Calculated properties

- orthorhombic Ca₂Pd₅PtAl₄ (Cmmm): LDA (remark: doubtful: the cell and its end members may not have kept one structure) excess enthalpy over a mechanical mixture of P6/mmm CaPt₃Al₂ and P6/mmm CaPd₃Al₂ -4.662 meV per atom